First-principles data

the reaction Ni(Me-amd)2* → Ni(CH3NC(CH3)NCH2)(Me-amd)* + H* on Ni/Si-terminated NiSi(111) precovered with 2.6 N(CH3)2 per nm², 1.54 nm² cell, Me-amd: N,N'-dimethylacetamidinate
functional: r2SCAN+rVV10//rev-vdW-DF2
remark: the same calculation in rev-vdW-DF2 missed its lab check on clean surfaces' barriers; the surface itself rearranges; the layer rearranges into a higher form than its reference, and a lower one may exist; only an estimate, as no saddle converged
energy of the transition state relative to the gas-phase reactant: -2.11 eV
energy of the transition state less that on the clean surface, both relative to the gas: 1.74 eV

H-terminated Si(110) (one H per surface Si) after addition of 4.8 HF per nm², recoil ejection of H from the surface, kick along the outward normal to the H atom, which has 1 H-Si bond to the surface and lies 0.05 Å below the highest atom, 1.25 nm² cell at 0 K
functional: r2SCAN+rVV10 on r2SCAN geometries
remark: the same calculation in r2SCAN missed its lab check on differences between elements' cohesive energies
frozen-atom removal energy (to take neutral H far away with every atom frozen): 3.83 eV

manganese interstitial in amorphous Al$_{2}$O$_{3}$, charge 0, mean over cells
functional: HSE06 on r2SCAN geometries
remark: not checked against measurements; a learned potential made the glass; charge or spin leaves the guest in some cells; an electronic state is unsure; a lower path may be missing
barrier to migrate 10 Å from its lowest site: 2.63 eV

KTaO$_{3}$ in Pm$\bar{3}$m, cubic perovskite structure, in shear on (110) along [1-10], other stresses relaxed
functional: DFT-r2SCAN
remark: past the first instability in r2SCAN
distance between the Ta-O neighbours that the load stretches most (at 1.4% shear strain): 2.010 Å
distance between the Ta-O neighbours that the load stretches most (at 3.5% shear strain): 2.032 Å
distance between the Ta-O neighbours that the load stretches most (at 7% shear strain): 2.074 Å
distance between the Ta-O neighbours that the load stretches most (at 10.5% shear strain): 2.119 Å
distance between the Ta-O neighbours that the load stretches most (at 14% shear strain): 2.168 Å
distance between the Ta-O neighbours that the load stretches most (at 17.5% shear strain): 2.220 Å

amorphous oxide of Ga and Zn in the atomic ratio 2:1, O atom (bonded to 1 Ga and 3 Zn; to 2 Ga and 3 Zn without the defect; 2.33 Å from the defect) at an O vacancy holding one H (charge +1; as H on metal; the missing O was bonded to 2 Ga and 2 Zn; nearest metals Zn at 1.9 Å, Ga at 1.9 Å, Zn at 2.4 Å, Ga at 2.4 Å and Zn at 3.4 Å)
functional: LAK on r2SCAN geometries
remark: such values missed their lab check; a learned potential made the glass
quadrupole coupling C_Q of ¹⁷O: -3.12 MHz

dissociation of adsorbed CH$_{3}$CH(CH$_{3}$)OH into adsorbed CH$_{3}$CH(CH$_{2}$)OH and H on Cl-precovered Mo(110) (8.0 Cl atoms per nm²), 1.12 nm² cell
functional: rev-vdW-DF2
remark: this method missed its lab check on clean surfaces' barriers; the layer rearranges into a higher form than its reference, and a lower one may exist; the barrier may be too high, as the path starts above the reactants' lowest state
activation barrier from the adsorbed reactant: 1.59 eV

baddeleyite (ZrO$_{2}$), pair made of Al replacing Zr and Al replacing Zr (AlZr–AlZr), charge -1, spin 1/2, about C1 symmetry, nucleus: Zr with 7 O at 2.09 to 2.25 Å, 4.0 Å from the atom with the most spin
functional: DD-PBE0 on HSE06 geometries
remark: this charge is never the stable one; the isotropic part lacks core polarization
axial ⁹¹Zr hyperfine coupling b (A∥ = a + 2b): -0.76 MHz

IrAl in Pm$\bar{3}$m, vacancy-assisted Sc migration, on Al's site, paired with a vacancy of Al
functional: optB86b-vdW on r2SCAN geometries
remark: not checked against measurements
solute-vacancy binding energy (positive if they attract): 0.00 eV